Computed values

ordered Sc0.5Al0.5N in P3m1, No. 156; PBE; lowest optical phonon frequency at Γ (imaginary shown as negative): 201.7 cm-1
Fe3CoPdNi7 in Pmm2; PET-OMat-S (machine-learned potential); lowest optical phonon frequency at Γ (imaginary shown as negative): 107.2 cm-1
orthorhombic tridymite (SiO2) in C2221, No. 20, +1.6% uniaxial strain along [100]; r2SCAN; lowest optical phonon frequency at Γ (imaginary shown as negative): 45.69 cm-1
Mo2Nb in P-3m1, No. 164; PET-OMat-S (machine-learned potential); lowest optical phonon frequency at Γ (imaginary shown as negative): 197.2 cm-1
MgI2, 2D sheet, +1.6% uniaxial strain in its plane, at right angles to a shortest lattice vector; MACE-MPA-0 (machine-learned potential); lowest optical phonon frequency at Γ (imaginary shown as negative): 56.97 cm-1
NaLiSe in F-43m, -0.75% biaxial strain in the (001) plane; PBE; lowest optical phonon frequency at Γ (imaginary shown as negative): 190.0 cm-1; mean high-frequency relative permittivity: 4.065
ordered Sc0.6In0.4N in R-3m, No. 166; PET-MAD-S 1.6 (machine-learned potential); lowest optical phonon frequency at Γ (imaginary shown as negative): 88.27 cm-1
B1 InN, +1.5% uniaxial strain along [001], other dimensions held; LDA; lowest optical phonon frequency at Γ (imaginary shown as negative): 217.8 cm-1
Rb2Au2I3Cl3 in Fmm2; PET-MAD-S 1.6+D3(BJ) (machine-learned potential); lowest optical phonon frequency at Γ (imaginary shown as negative): -49.17 cm-1
ordered Cd0.75Hg0.25S in P3m1, No. 156; Stillinger-Weber (force field); lowest optical phonon frequency at Γ (imaginary shown as negative): 51.30 cm-1
IrRuGeSi in P4mm, No. 99; PBEsol; lowest optical phonon frequency at Γ (imaginary shown as negative): 51.59 cm-1
Al3NO3 in R-3m, No. 166, -1% uniaxial strain along [0001]; PBEsol; lowest optical phonon frequency at Γ (imaginary shown as negative): 231.6 cm-1; mean high-frequency relative permittivity: 3.631
ordered TiW0.5Mo0.5Al6 in I4/mmm, No. 139; PET-MAD-S 1.6 (machine-learned potential); lowest optical phonon frequency at Γ (imaginary shown as negative): 91.03 cm-1
zincblende AlP, +0.75% uniaxial strain along [001]; LDA; lowest optical phonon frequency at Γ (imaginary shown as negative): 437.7 cm-1; mean high-frequency relative permittivity: 8.327; static refractive index n(0) averaged over directions: 2.886; signed birefringence (nε − nω): 0.009; vs measured: unstrained AlP (F-43m): refractive index 3.03 (near the band-gap wavelength); unstrained AlP (cubic, F-43m): electronic permittivity 7.4
ordered Cd0.5Zn0.5Se0.5Te0.5 in P3m1, No. 156; PBE+D3; lowest optical phonon frequency at Γ (imaginary shown as negative): -28.65 cm-1
ScAlBN3 in P3m1, on the lattice of GaAlBN3; r2SCAN; lowest optical phonon frequency at Γ (imaginary shown as negative): -87.12 cm-1